DFT results

AgBO₂ (Cc) by evGW0@r²SCAN → calculated E_g 3.5 eV
mercury hafnium iodide (HgHfI₆) (R3̄) by HSE → calculated E_g 1.5 eV
In2TeS4 (C2/m), -0.75% biaxial strain in the (001) plane by RS-DDH → calculated E_g 1.9 eV
Sc2Co3Ga (R-3m), at 5 GPa by rVV10 → calculated E_g 0.0 eV
sodium lithium oxide (NaLi₃O₂) (Pn3̄m) by HSE06@PBE → calculated E_g 5.5 eV
SrAg2PbCl6 (R-3), at 1.5 GPa by HISS → calculated E_g 5.0 eV
aluminum antimonide (AlSb), ε_biax = +1.6% in the (110) plane by r²SCAN → calculated E_g 1.4 eV [lab value: unstrained AlSb (F-43m): band gap 1.58 eV (indirect)]
intermetallic Pt₂PdCu₃ (P4/mmm) by HISS → calculated E_g 0.0 eV